First-principles data

1. monoclinic Ga4 O7 Sr1 [C2/c]: LDA (remark: doubtful: it includes the strain energy of another functional's geometry) E_form -2.4 eV per atom
2. monoclinic Ag2 Au1 F6 Na3 [C2/m]: r2SCAN+D3(BJ)-ATM theoretical band-gap energy 2.4 eV
3. hexagonal N6 Ta3 Ti1 V2 [P-6]: r2SCAN+SOC DOS within ~0.4 eV of EF 0.169 states/eV per atom
4. trigonal Fe2 Ga2 Ge1 [P-3m1]: r2SCAN+rVV10 (remark: not the ground state) volume 15 A^3/atom